[DFT-r2SCAN] BaTbCuO2(BO3) (P4bm): modulus of rigidity = 65 GPa, E = 165 GPa
[DFT-r2SCAN] rubidium potassium lithium oxide RbKLi2O2 (P4/nmm, no. 129): modulus of rigidity = 21 GPa, E = 51 GPa
[DFT-r2SCAN] Au-Cd compound Au3Cd (Pm-3m, no. 221): modulus of rigidity = 16 GPa, E = 47 GPa
[DFT-r2SCAN] CdMoO3(SO4) (P21, no. 4): modulus of rigidity = 11.5 GPa, E = 29 GPa
[DFT-r2SCAN] thorium osmium germanide ThOsGe3 (I4mm, no. 107): modulus of rigidity = 53 GPa, E = 139 GPa
[DFT-r2SCAN] Lu-Ni compound LuNi (I41/amd, no. 141): modulus of rigidity = 30 GPa, E = 82 GPa
[DFT-r2SCAN] Ti2TaGeB4 (P3m1): modulus of rigidity = 165 GPa, E = 398 GPa
[r2SCAN+rVV10] CsC2N3 (cesium dicyanamide) (C2, no. 5): modulus of rigidity = 13.6 GPa, E = 35 GPa